Calculated properties

Crystal & Symmetry & System & Theory & Result \\
\hline
Ga$_3$RuLu & Pm-3m, cubic & - & DFT (r2SCAN) & mass density 9.59 g/cc; E$_{hull}$ (compound itself excluded from the hull) 5 meV/atom; E$_{coh}$ 4.42 eV atom⁻¹; DOS at E$_F$ 0.33 per eV per atom \\
Sc$_2$Cs$_3$I$_9$ & P6$_3$/mmc, hexagonal & - & r2SCAN+rVV10 & separation between the STH level and the top of the valence band 1.32 eV; stabilisation energy of the self-trapped hole relative to the delocalised hole 0.32 eV \\
compound CoGa (B$_2$) with gallium richness equal to 1 & - & - & VASP (PBEsol) & share of {100} facets 34.6 %; dominant facet fraction 45.4 %; work function variability 515 meV; mean surface stress 2.57 N/m \\
CsCl-type GaIr & - & face: (1 0 0) & r2SCAN, with faces that PET-OMat relaxed and DFT didn't & formation energy of a 5 nm nanoparticle (slabs relaxed with an MLIP only) -0.312 eV atom⁻¹ \\
copper aluminium ditelluride & Cmmm, orthorhombic & H interstitial defect & the study of a defect (r2SCAN, against HSE06's band edges) & E$_{form}$ (mid-gap Fermi level, growth conditions favoring the defect) 1.60 eV \\
Li2Ba2P & P63/mmc & - & DFT (r2SCAN) & formation energy per atom -0.5 eV atom⁻¹ \\
silver(I) selenate & Fddd, orthorhombic & - & hybrid DFT (HSE06) & calculated band gap 2.2 eV \\
BaNaH$_3$ & Pm-3m, cubic & - & a calculation of Eu²⁺'s light (r2SCAN+U ΔSCF and a learned potential's force constants) & Eu²⁺ emission bandwidth at 300 K 533 meV \\